Computed values

amorphous Al2O3 with 7.2 OH/nm², reaction O-H* + AlMe3 → O-AlMe2* + CH4 (AlMe3 = trimethylaluminium), 1.11 nm² cell, gas at 10 Pa
functional: transition-state theory on ωB97M-V//r2SCAN+rVV10
remark: r2SCAN+rVV10 missed its lab check on sticking probabilities; a lower path may exist; one patch of a glass that a learned potential made; the slab has a lower form
log10 of the rate constant of the reverse reaction in s⁻¹ at 250 °C: -9.0
log10 of the reactive sticking probability at 250 °C: 0.0

pristine TiN(100), reaction MoO2Cl2 → MoO2Cl* + Cl* at a full inhibitor layer of acetylacetone (enol) (bound by Hacac → C5H7O2* + ½ H2; 3.4 per nm²), less one molecule per cell,, 1.78 nm² cell, gas at 10 Pa
functional: transition-state theory on r2SCAN+rVV10
remark: not checked against measurements; from a constrained structure, not a true saddle; its electronic state is in doubt; the rate leaves out the wait in a deeper state, so may be far too fast; the top may be a constrained point on the way into the layer; with estimated vibrations
log10 of the rate constant of the reverse reaction in s⁻¹ at 400 °C: -7.1
log10 of the reactive sticking probability at 400 °C: 0.0

amorphous HfO2 with 6.7 OH/nm², reaction Hf(NEtMe)4 → HfC12H32N4(H)* (in which the surface's O-H bond parts, with what it took from the surface in brackets; Hf(NEtMe)4 = tetrakis(ethylmethylamido)hafnium) at a full inhibitor layer of acetic acid (bound by AcOH + OH* → C2H3O2* + H2O; 6.7 per nm²), less one molecule per cell,, 1.19 nm² cell, gas at 10 Pa
functional: transition-state theory on ωB97M-V//r2SCAN+rVV10
remark: not checked against measurements; one patch of a glass that a learned potential made; with estimated vibrations
log10 of the rate constant of the reverse reaction in s⁻¹ at 250 °C: -1.4

W(110) (clean surface), reaction Hf(NMe2)4 → C8H23HfN4* + H* (by C-H scission; Hf(NMe2)4 = tetrakis(dimethylamido)hafnium) at a full inhibitor layer of aniline (bound by aniline → C6H6N* + ½ H2; 2.0 per nm²), 1.48 nm² cell, gas at 10 Pa
functional: transition-state theory on r2SCAN+rVV10
remark: not checked against measurements; with estimated vibrations
log10 of the rate constant of the reverse reaction in s⁻¹ at 250 °C: 3.3
log10 of the reactive sticking probability at 250 °C: -5.2

bare Ru(0001), reaction Si(nPr)Cl3 → SiC3H7Cl* + Cl* + Cl* (in which further bonds part too; Si(nPr)Cl3 = trichloro(propyl)silane), 1.01 nm² cell, gas at 10 Pa
functional: transition-state theory on optB88-vdW//r2SCAN+rVV10
remark: r2SCAN+rVV10 missed its lab check on sticking probabilities; other bonds change too
log10 of the rate constant of the reverse reaction in s⁻¹ at 250 °C: -16.1

Cu(111) (clean surface), reaction Ru(EtCp)2 → C14H17Ru* + H* (by C-H scission; Ru(EtCp)2 = bis(ethylcyclopentadienyl)ruthenium) at a full inhibitor layer of pyrrole (bound by pyrrole → C4H4N* + ½ H2; 4.0 per nm²), 1.48 nm² cell, gas at 10 Pa
functional: transition-state theory on rev-vdW-DF2//r2SCAN+rVV10
remark: not checked against measurements; a product has no bond to the surface, and might desorb; with estimated vibrations
log10 of the rate constant of the reverse reaction in s⁻¹ at 250 °C: 4.9

Mo(110) (clean surface), reaction RuCp2 → C10H9Ru* + H* (by C-H scission; RuCp2 = bis(cyclopentadienyl)ruthenium), 1.12 nm² cell, gas at 10 Pa
functional: transition-state theory on optB88-vdW//r2SCAN+rVV10
remark: r2SCAN+rVV10 missed its lab check on sticking probabilities; crowded by its periodic images
log10 of the rate constant of the reverse reaction in s⁻¹ at 250 °C: 4.2
log10 of the reactive sticking probability at 250 °C: 0.0

bare Co(0001), reaction MoF6 → MoF5* + F*, 0.84 nm² cell, gas at 10 Pa
functional: transition-state theory on rev-vdW-DF2//r2SCAN+rVV10
remark: this method missed its lab check on sticking probabilities; other bonds change too
log10 of the rate constant of the reverse reaction in s⁻¹ at 250 °C: 4.8

a-Si3N4 with 4.3 NH2/nm² and 4.3 NH/nm², reaction [C4H10N]H* + RuO4 → [C4H10N]ORuO2(OH)* at a full inhibitor layer of butylamine (bound by BuNH2 → C4H11N*; 1.7 per nm²), less one molecule per cell,, 1.16 nm² cell, gas at 10 Pa
functional: transition-state theory on rev-vdW-DF2//r2SCAN+rVV10
remark: not checked against measurements; a higher saddle may lie on the way; a lower path may exist; an unconfirmed saddle; its edge-sharing tetrahedra may be unusually reactive; one patch of a glass that a learned potential made; the slab has a lower form; with estimated vibrations
log10 of the rate constant of the reverse reaction in s⁻¹ at 250 °C: -4.8
log10 of the reactive sticking probability at 250 °C: -5.5

amorphous SiO2 with 4.1 OH/nm², reaction C4H10O3P* + H* → BuPO3H2 at a full inhibitor layer of butylphosphonic acid (bound by BuPO3H2 + OH* → PC4H10O3* + H2O; 3.4 per nm²), 1.45 nm² cell
functional: transition-state theory on ωB97M-V//r2SCAN+rVV10
remark: r2SCAN+rVV10 missed its lab check on layers' densities and losses; one patch of a glass that a learned potential made; other bonds change too; the slab has a lower form
log10 of the rate constant of the reverse reaction in s⁻¹ at 250 °C: 0.2
Arrhenius activation energy for product desorption into the gas phase at 250 °C: 2.73 eV
log10 of the desorption rate constant of the gaseous product in s⁻¹ at 250 °C: -5.8

bare C54-phase TiSi2(001), reaction RuO4 → Ru* + O* + O* + O* + O* (in which further bonds part too), 1.57 nm² cell, gas at 10 Pa
functional: transition-state theory on rev-vdW-DF2//r2SCAN+rVV10
remark: this method missed its lab check on sticking probabilities; a higher saddle may lie on the way; a lower path may exist; other bonds change too; the slab has a lower form
log10 of the rate constant of the reverse reaction in s⁻¹ at 250 °C: -4.1
log10 of the reactive sticking probability at 250 °C: 0.0